Computed values

r²SCAN+rVV10 predicts that monoclinic BiSbO₃ in C2 has a cell volume per atom of 16.6 Å3/atom.

r²SCAN predicts that rhombohedral CeP₂O₇ in R3̄ (no spin) has a cell volume per atom of 17.9 Å3/atom.